Within r²SCAN, ZrTiCo [No. 129] is found to have an E_form of -0.20 eV atom⁻¹. Within r²SCAN, NdFe12B6 [No. 166] is found to have an E_form of -0.17 eV atom⁻¹.